DFT results

MS1 predicts that a neutral magnesium interstitial in BaMg4In8 [#12] (supercell size: 26 atoms) (remark: doubtful) has an electronic density of states near the Fermi level (within about 0.4 eV) of 0.377 states/eV per atom.
DFT (r2SCAN) gives a bismuth atom occupying a molybdenum lattice site in TaWMo2N4 [#164] (substitution level 1/8) an a of 2.902 Å, a lattice parameter c of 11.64 Å, an average distance from the dopant site to its 6 nearest neighbors of 2.409 Å and an atomic volume change ΔΩ/Ω_0 of 4.105 %.
hybrid DFT (HSE06) predicts that the (001) surface plane of RuPS [#14] (8.1 Å thick) has a calculated E_g of 0.00 eV.
rVV10 gives ordered Ba0.5Sr0.5Tl2S2 [#10] an E_form of -1.19 eV atom⁻¹.
GAM gives Zn substituting for Al (site 1 of 5) in WMoAl10 [P312] (1 in 30) a substitution energy E_sub of 0.60 eV.
vdW-DF3-opt2 predicts that a neutral gallium-on-copper antisite in Au4CuGa2 [#55] (supercell size: 28 atoms) has an electronic density of states near the Fermi level (within about 0.4 eV) of 0.290 states/eV per atom.
DFT-PBEsol gives the (11-20) surface plane of MgPb3S2Se2 [#160] (6.2 Å thick) an average nearest-neighbor distance ⟨d_NN⟩ of 2.645 Å, a film thickness measured between the outermost atomic centers of 4.214 Å and a shortest interatomic contact of 2.465 Å.
DFT (r2SCAN) predicts that ordered Mg0.5Zn0.5Hf2 [#123] has an electronic density of states near the Fermi level (within about 0.2 eV) of 0.653 states/eV per atom.
r2SCAN+rVV10 gives the (010) surface plane of CrPdAs [#62] (7.5 Å thick) a magnetization M of 1.12 μB/atom.
DFT (r2SCAN) gives the neutral titanium vacancy (next to 2 Au, 4 Nb and 2 Ti) in Ti5Nb2Au [#139] (supercell size: 32 atoms) a mean outward NN displacement Δr around the defect of -0.208 Å and a largest displacement magnitude among host-lattice atoms of 0.481 Å.
DFT-PBEsol gives the (11-20) surface plane of yttrium fluoroselenide [#194] (3.9 Å thick) a calculated minimum vertical band gap of 1.391 eV.
DFT-PBEsol gives lithium niobate-type zinc metagermanate a single-crystal elastic constant C44 of 98.73 GPa, a ν_H of 0.285, a longitudinal wave velocity of the polycrystalline aggregate of 7.487 km s⁻¹, a polycrystalline transverse sound velocity of 4.104 km s⁻¹ and a θ_D^el of 641.1 K.